First-principles data

Within r2SCAN on HSE06 geometries, an Al_i center in silicon-I (charge +2, spin 1/2, about Td symmetry, nucleus: Al with 10 Si at 2.48 to 2.77 Å, part of the defect and with the most spin) is found to have a ²⁷Al C_Q of 0.00 MHz and a net unpaired spin inside the atomic Voronoi polyhedron of 0.228 electrons.
Within r2SCAN+rVV10, a parallel bilayer of WSe2 in AbA BcB stacking (at -4% biaxial strain, sites lettered from the bottom, anions in capitals) (remark: not checked against measurements) is found to have an electron transfer from the bottom layer to the top layer of 0.95 ×10¹² cm⁻².
Within PBE0-D3(BJ), the gas-phase reaction BCl2(OMe) → BCl(OMe) + Cl is found to have a r(B-Cl), leaving ligand, reactant geometry of 1.762 Å, a summed Wiberg-Mayer bond order to the departing ligand of 1.13, a relaxed stretching force constant of the bond being broken of 328 N/m, a net Bader charge on the leaving group in the reactant of -0.71 e and a non-ZPE-corrected dissociation energy to fragments in their unrelaxed geometries of 506 kJ mol⁻¹.
Within transition-state theory on CCSD(T)//PBE0-D3(BJ), the gas-phase reaction ZnBr2 + H2S → ZnBr(SH) + HBr (remark: not checked against measurements; the saddle lies below the separated products; the barrier from the reactants' complex may be much higher) is found to have a log10 of the pseudo-first-order rate constant in s⁻¹ at 100 Pa of co-reactant and 200 °C of -1.2, a log10 of the pseudo-first-order rate constant in s⁻¹ at 100 Pa of co-reactant and 300 °C of -0.3 and a log10 of the pseudo-first-order rate constant in s⁻¹ at 100 Pa of co-reactant and 400 °C of 0.4.
A V_In center in bixbyite indium oxide [No. 206] (In site with O coordination number 6 and average bond distance 2.19 Å, supercell moment 2 μB for charge +1, 1 μB for charge 0) was studied in r2SCAN meta-GGA (remark: the same atoms are lower as another defect; this method missed its lab check), where its (+/0) CTL above the VBM equals 0.30 eV and its (+/0) CTL below the CBM equals 1.37 eV.
the reaction Ti(CH3CH(CH3)O)(CH3C(CH3)O)* → Ti(CH3CH(CH3)O)* + CH3C(CH3)O* on Al-terminated γ-TiAl(110) was studied in RPBE//rev-vdW-DF2 (remark: this method puts whole depositions too far uphill; may include the slab's own magnetism), where its reaction energy E_rxn, non-interacting separate adsorbates equals 0.86 eV.
WF6 + H2O2 → W(OOH)F5 + HF (gas-phase protonolysis) was studied in CCSD(T)//ωB97X-D3(BJ) (remark: the same calculation in ωB97M-V missed its lab check on activation energies; its basis overbinds saddles with such heavy atoms, so the barrier is probably too low), where its 298 K activation enthalpy for the singlet channel measured from the separated-reactant asymptote equals 72.2 kJ mol⁻¹.
Within scalar-relativistic r2SCAN, the isolated neutral F–Ru diatomic system (lowest state identified, spin-unrestricted SCF) is found to have a N_α − N_β at R = 0.2 Å of 3, a N_α − N_β at R = 0.25 Å of 3, a N_α − N_β at R = 0.3 Å of 3, a N_α − N_β at R = 0.35 Å of 3, a N_α − N_β at R = 0.4 Å of 3 and a N_α − N_β at R = 0.45 Å of 3.
Within transition-state theory on optB88-vdW//r2SCAN+rVV10, bis(ethylcyclopentadienyl)ruthenium adsorbed on a full inhibitor layer of (dimethylamino)trimethylsilane (bound by SiMe3(NMe2) + H* → SiC3H9* + C2H7N; 2.7 per nm²) on a-Al2O3 with an OH site density of 7.2 sites/nm² (1.11 nm² periodic slab model) (remark: not checked against measurements; one patch of a glass that a learned potential made; the slab has a lower form; with estimated vibrations) is found to have an activation energy of non-dissociative desorption at 250 °C (Arrhenius) of 0.94 eV, a log10 of the first-order rate constant for molecular desorption in s⁻¹ at 150 °C of 7.0, a log10 of the first-order rate constant for molecular desorption in s⁻¹ at 250 °C of 9.2 and a log10 of the first-order rate constant for molecular desorption in s⁻¹ at 350 °C of 10.6.
Within HSE06 on r2SCAN+rVV10 geometries, NdLuO3 with the ilmenite structure (unstressed R-3 structure) (remark: not checked against measurements; the ilmenite-type cell's phonons weren't tested; 4f levels left out) is found to have a theoretical band-gap energy of 5.54 eV.
Within rev-vdW-DF2, Si in place of one Ru atom in the top plane of the Ru(0001) surface (remark: this method missed its lab check on pure metals) is found to have an energy to replace one ruthenium atom with silicon using the elemental solids as reservoirs of -1.58 eV and a ΔE_seg (this site minus the equivalent site at 4.2 Å depth) of -1.31 eV.
the SnS-type SnTe monolayer (armchair-direction strain of -2%, laterally clamped, geometry optimization from a polar state) was studied in DFT-LDA (remark: not checked against measurements; it has no polar well), where its lattice parameter in the armchair direction equals 4.347 Å, its lattice parameter in the zigzag direction equals 4.436 Å, its thickness between the outermost atomic planes equals 3.15 Å, its polar metal displacement (armchair direction) equals -0.001 Å, its 2D stress in the armchair direction (tensile positive) equals -1.10 N/m and its 2D stress in the zigzag direction (tensile positive) equals -0.62 N/m.
the isolated neutral B–Zn diatomic system (ΔE = E_pair − ΣE_atom, lowest electronic state identified) was studied in scalar-relativistic ωB97M-V (remark: not checked against measurements), where its interatomic potential at 0.8 Å equals 62.29 eV, its interatomic potential at 0.9 Å equals 39.58 eV, its interatomic potential at 1 Å equals 25.91 eV, its interatomic potential at 1.1 Å equals 17.14 eV, its interatomic potential at 1.2 Å equals 11.31 eV and its interatomic potential at 1.3 Å equals 7.398 eV.
Within rev-vdW-DF2 on r2SCAN+rVV10 geometries, K single atom + V_Se(top) in free-standing InSe monolayer (remark: not checked against measurements) is found to have an energy barrier for penetration through the sheet from above, measured from the landing site of 2.85 eV and an energy barrier for penetration through the sheet from below, measured from the landing site of 3.10 eV.
HfCl4/AlN(10-10) with Al–F capping on every top Al and N–H capping on every top N (coverage 1.08 × 10¹⁴ cm⁻², molecular state) was studied in r2SCAN+rVV10 (remark: not checked against measurements), where its E_ads (negative for stable adsorption) equals -1.39 eV.
A P_Si center in low quartz (silica) (net charge +1 e) was studied in r2SCAN meta-GGA (remark: such values missed their lab check; the frozen core may make Si's shifts 10 to 20% too large), where its initial-state contribution to the Si 2p XPS binding-energy shift from the pristine crystal, averaged over 4 atoms 3.1 Å from the defect centre equals 1.34 eV.
Pd2Tl [No. 62] (r²SCAN meta-GGA geometry, axes labelled c, a, b from longest to shortest) was studied in GGA-PBEsol, where its specific Sharvin conductance, (111) plane equals 0.528 ×10¹⁵ S/m².
A Ga atom (neighbours O at 1.81, 1.83 and 1.88 Å; H at 1.66 Å; nearest metal Ga at 3.04 Å; 1.66 Å from the defect) at an O vacancy holding one H (charge +1; as H on metal; the missing O was bonded to 2 In and 1 Ga; nearest metals Ga at 1.9 Å, In at 2.2 Å, In at 2.4 Å, Ga at 3.0 Å and Ga at 3.4 Å) in a-InGaO (In:Ga = 1:2) was studied in r2SCAN ΔSCF (remark: not checked against measurements; a learned potential made the glass; without the cell's charged background, about 0.2 eV higher per unit of positive charge), where its Ga 2p core-level binding energy shift relative to the Ga average in the defect-free film equals 0.39 eV.
An O atom (bonded to 1 In, 1 Ga and 2 Zn; to 1 In, 1 Ga and 1 Zn without the defect; 3.70 Å from the defect) at an O vacancy holding one H (charge +1; as H on metal; the missing O was bonded to 1 In, 1 Ga and 1 Zn; nearest metals In at 1.9 Å, Ga at 2.3 Å, Zn at 2.4 Å, In at 2.8 Å and In at 3.4 Å) in InGaZnO4 (amorphous) was studied in r2SCAN meta-GGA (remark: such values missed their lab check; a learned potential made the glass), where its oxygen-17 quadrupolar coupling C_Q equals 3.63 MHz and its asymmetry parameter of the nuclear quadrupole interaction equals 0.74.
The (C_N–C_Si) defect complex in beta-silicon nitride (charge +2, spin 1/2, on the N site with 3 Si at a mean 1.73 Å, about Cs symmetry, nucleus: N with 1 C at 1.36 Å and 2 Si at 1.80 to 1.86 Å, 2.4 Å from the atom with the most spin, mean of 2 alike) was studied in r2SCAN on HSE06 geometries (remark: in a test radical the isotropic part was over 25% off the all-electron value), where its isotropic hyperfine parameter A_iso of ¹⁴N equals 11.8 MHz and its ¹⁴N anisotropic hyperfine constant b (A∥ = a + 2b) equals 1.31 MHz.
Within HSE06 on r2SCAN+rVV10 geometries, monoclinic ZrO2, space group P21/c, with Al on 9.38% and V on 9.38% of cation sites (zero external stress, random alloy modelled by one Zr26Al3V3O64 SQS) (remark: not checked against measurements) is found to have a theoretical band-gap energy (counting any defect levels) of 3.56 eV.
Within r2SCAN meta-GGA, interstitially dissolved N at the [1-10] symmetric tilt Σ3 (111) grain boundary in CsCl-type RuAl (0.62 nm² per solute atom) (remark: not checked against measurements; the fracture surfaces are metastable) is found to have an effect of solute on work of separation, per solute atom, Rice-Wang (positive = cohesion-enhancing, negative = embrittling), ground-state solute site on either fracture surface of -1.51 eV, a work of separation with solute minus that without, per area (solute at the most stable site of either fracture surface) of -0.39 J/m2 and a surface segregation energy from an interstitial site in bulk RuAl, solute at its most stable site on either fracture surface (negative if bound) of -1.27 eV.
Within scalar-relativistic r2SCAN, the isolated neutral Ar–Rb diatomic system (lowest electronic state identified) is found to have a highest occupied molecular orbital energy at a separation of 1.1 Å of -2.36 eV, a highest occupied molecular orbital energy at a separation of 1.2 Å of -2.43 eV, a highest occupied molecular orbital energy at a separation of 1.3 Å of -3.14 eV, a highest occupied molecular orbital energy at a separation of 1.4 Å of -2.95 eV, a highest occupied molecular orbital energy at a separation of 1.5 Å of -2.69 eV and a highest occupied molecular orbital energy at a separation of 1.6 Å of -2.52 eV.
Ti(C6H6)(NH3)(ads) → Ti(NH3)(ads) + C6H6(ads) on mixed-terminated (N/Ti) TiN(100) was studied in RPBE//rev-vdW-DF2 (remark: this method puts whole depositions too far uphill), where its reaction energy E_rxn, non-interacting separate adsorbates equals 1.30 eV.